DFT results

When IrFe3Ru5 in Imm2, No. 44 is calculated with PET-OMat-S (machine-learned potential), the polycrystalline transverse sound velocity is 3.561 km/s and the elastic Debye temperature θ_D is 500.2 K.

When Mg2Zn8Se8TeS in C2, No. 5 is calculated with PET-OMAD-S (machine-learned potential), the polycrystalline transverse sound velocity is 2.196 km/s and the elastic Debye temperature θ_D is 256.5 K.

When Cu4Zn2Si2S6TeSe in Pm, No. 6 is calculated with SevenNet-0 (machine-learned potential), the polycrystalline transverse sound velocity is 2.201 km/s and the elastic Debye temperature θ_D is 272.6 K.

We ran SevenNet-l3i5 (machine-learned potential) on V2Cr3MoMn6 in I4mm, No. 107 and found that its polycrystalline transverse sound velocity is 3.171 km/s and its elastic Debye temperature θ_D is 466.2 K.

We ran PET-OMAD-S (machine-learned potential) on Zn6Hg2S6TeSe in Imm2, No. 44 and found that its polycrystalline transverse sound velocity is 2.113 km/s and its elastic Debye temperature θ_D is 251.5 K.

When V4Co4SiGe3 in P-43m, No. 215 is calculated with SevenNet-l3i5 (machine-learned potential), the polycrystalline transverse sound velocity is 2.087 km/s and the elastic Debye temperature θ_D is 292.9 K.

When Ba2SrMg2As4 in C2/m, No. 12 is calculated with PET-OMat-S (machine-learned potential), the polycrystalline transverse sound velocity is 2.291 km/s and the elastic Debye temperature θ_D is 246.1 K.

We ran MACE-MPA-0 (machine-learned potential) on TaNb3Sn2O12 in P1, No. 1 and found that its polycrystalline transverse sound velocity is 2.641 km/s and its elastic Debye temperature θ_D is 367.4 K.